Computed values

HgCdSSe (R3m) was studied in HLE16 (remark: doubtful), where its average high-frequency dielectric constant equals 6.190 and its orientationally averaged refractive index in the long-wavelength limit equals 2.488.